Simulation summary

According to RPBE//rev-vdW-DF2, the reaction W(N(CH3)2)2* + H* → W(N(CH3)2)* + HN(CH3)2* on W(110) (remark: no saddle was found on the path) has an energy of the proposed path's top above the separately adsorbed reactants of 1.98 eV. According to r2SCAN, the 12 non-hydroxyl O atoms (those within 4 Å of the defect) at interstitial H (charge +1; as a hydroxyl; nearest metals In at 2.8 Å, In at 2.8 Å, Ga at 2.8 Å, In at 2.9 Å and Ga at 2.9 Å) in low-density non-crystalline InGaZnO4 (mass density 4.75 g/cm³) (remark: not checked against measurements; a learned potential made the glass; without the cell's charged background, about 0.2 eV higher per unit of positive charge) has a mean initial-state O 1s binding-energy shift (relative to the same atoms without the defect) of 0.19 eV. At the r2SCAN+rVV10 level, the etch step (*O)Si(CH3)3 + HF(g) → *OH + SiF(CH3)3(g) (HF breaking the last Si-O back bond) on SiO2(101) surface in the α-cristobalite phase with a silanol number of 4.9 OH/nm² (single silanols) (1.63 nm² surface cell) shows a highest occupied level of the slab (before the step, relative to vacuum) of -7.30 eV, a lowest unoccupied level of the slab (before the step, relative to vacuum) of -1.37 eV and a change in the cell's outward dipole (at the transition state, from the surface before the step) of -0.24 e Å. At the optB88-vdW//r2SCAN+rVV10 level, the reaction MoOCl4 → MoOCl3* + Cl* at a full inhibitor layer of ethanol (bound by EtOH → C2H5O* + ½ H2; 6.7 per nm²) on bare TiN(100) (1.78 nm² cell) (remark: not checked against measurements; the adsorbed precursor is ionized, so this holds only at about one per cell) shows an activation barrier (from the adsorbed state) of 0.86 eV. According to r2SCAN+rVV10, a 180° domain wall on (10-10) in wurtzite-type ZnO containing an O vacancy (inversion boundary IDB* with zigzag structure, defect with q = 0, periodic wall area 101 Å² per defect) (remark: not checked against measurements) has a binding energy to the wall (positive if they attract) of 0.096 eV and a size of its energy difference between the two domains of 0.000 eV. According to optB88-vdW//r2SCAN+rVV10, the reaction AlMe3 → AlMe2* + Me* (AlMe3 = trimethylaluminium) at a full inhibitor layer of butanethiol (bound by BuSH → C4H9S* + ½ H2; 5.7 per nm²), less one molecule per cell, on clean ruthenium (0001) surface (1.57 nm² supercell) (remark: not checked against measurements) has a reaction energy (from the separated reactants to the adsorbed products) of -0.87 eV. At the HSE06 (partly with r2SCAN force constants) + T-matrix and Boltzmann transport level, C at the P position (C_P) in zinc-blende AlP (charge -1, defect conc. 1E20 cm-3, w/o free-carrier scattering) (remark: the same calculation in r2SCAN missed its lab check on dopants that give free carriers) shows a lattice thermal conductivity at 300 K (with only the defect's mass change) of 90.5 W/(m K). According to PBE0-D3(BJ)/SMD//B3LYP-D4, water attack facilitated by H3PO4(aq) on the SiN_x model cluster Si(NH2)F2-N(SiH3)2 with rupture of the Si–N bond (1 M etchant, 3 more waters treated explicitly, associative channel, distinct from the lowest-lying path found) (remark: this method missed its lab check; ωB97M-V's Si-N barriers are far below those from measured etch rates) has a Gibbs energy barrier at 25 °C (largest rise from the reactants or any minimum reached first) of 54.4 kJ/mol. At the RPBE//r2SCAN+rVV10 level, the reaction CH3(g) + H* → CH4(g) (abstraction by a radical) at a surface Ga atom on hydrogen-covered GaN(0001) (H on 3 of every 4 surface atoms, 1.05 nm² slab cell) (remark: not checked against measurements) shows an adsorption energy before reaction (negative if bound) of -0.36 eV, a reaction energy (from the separated reactants to the separated products) of -1.34 eV, a reaction energy (from the separated reactants to the adsorbed products, before desorption) of -1.14 eV and a desorption energy of the gaseous product of -0.20 eV. According to RPBE//rev-vdW-DF2, the dissociation step SiF(a) → F(a) + Si(a) on IrSi(011) (Si-terminated, b < a < c) has an activation barrier from the adsorbed reactant of 0.81 eV. At the PBEsol level, tetragonal (P42/nmc) ZrO2 with Y on 6.25% of the cation sites, Sc on 6.25% of the cation sites and compensating vacancies on 3.12% of the O sites (stress-free, one quasi-random Zr28Y2Sc2O62 cell) (remark: not checked against measurements) shows a mean optical permittivity of 5.45. At the r2SCAN level, H at an interstitial site in amorphous Ga-Zn oxide (Ga:Zn = 1:2 at. ratio) (charge state +1, H forms a hydroxyl on an O with two Ga neighbours (1.94, 2.03 Å) and one Zn (2.10 Å), nearest other O 2.35 Å from H) (remark: a learned potential made the glass; this method's wavenumbers just missed their lab check) shows a harmonic O-H stretch wavenumber of 3607 cm-1, a O-H bond length of 0.973 Å and a Bader charge of H of 0.62 e. At the ωB97M-V//r2SCAN+rVV10 level, EtOH adsorbed on bare monoclinic HfO2(001) (molecular adsorption, coverage 0.95 nm⁻²) (remark: the surface is metastable, as it has a lower form; at best metastable, as a reacted form is lower in r2SCAN+rVV10) shows an adsorption energy (negative if bound) of -1.88 eV. At the PBE0-D3(BJ)//ωB97X-D3(BJ) level, gaseous FeI (name: iron monoiodide) (remark: a ground state's spin is unsure) shows an electronic energy of the quartet relative to the sextet of 0.10 eV. At the r2SCAN level, a Ti vacancy in a stack of monoclinic HfO2(010) between TiN(001) electrodes with 3.7 more O per nm² (in the electrode's outer plane at interface 1, at a site bonded to 5 N + 1 O, 9.4×10¹³ per cm²) (remark: one site in one model) shows a shortest distance across the vacancy, O-N of 2.90 Å. At the rev-vdW-DF2 level, the band of the N-H stretch of hydrogen-bonded NH2 bonded to two Si (the higher in wavenumber of 2 such; one mode per cell) at the reacting site before the step N-MoF5* + N2H4 → N-MoF4(NHNH2)* + HF (earlier: MoF6 binds at N-H and loses F as HF; one surface proton had also moved) on β-Si3N4(0001) (NH2: 6.0 nm⁻², NH: 6.0 nm⁻²) (cell area 1.5 nm²) shows a mean length of the stretching bonds of 1.056 Å.